Calculated properties

Task: estimate the r2SCAN meta-GGA result for the (131) face of Sn5Te6 (C2/m).
Answer: vacuum work function 4.71 eV

Task: estimate the r2SCAN meta-GGA result for the (110) face of Tb5AgTl4 (P4/mmm).
Answer: vacuum work function 3.51 eV

Q: What does r2SCAN meta-GGA give for the (011) face of anilite (Cu7S4)?
A: The vacuum work function is 5.11 eV.

Task: estimate the r2SCAN meta-GGA result for the (100) face of La6ZnSi2 (Immm).
Answer: vacuum work function 2.78 eV

Q: What does r2SCAN meta-GGA give for the (110) face of VCo (Fd-3m)?
A: The vacuum work function is 4.64 eV.

Task: estimate the r2SCAN meta-GGA result for the (101) surface of Au5CdAl2 (Immm).
Answer: vacuum work function 4.52 eV

Q: What does r2SCAN+rVV10 give for the (110) surface of RbHg2In4 (Cmmm)?
A: The vacuum work function is 3.90 eV.

Q: What does r2SCAN meta-GGA give for the (301) face of VAu4 (I4/m)?
A: The vacuum work function is 4.46 eV.